r2SCAN meta-GGA predicts that barium germanide (BaGe) (Cmcm, No. 63) (constrained to the BaSi lattice) (remark: doubtful) has a mean Fermi velocity of 3.052 10⁵ m/s.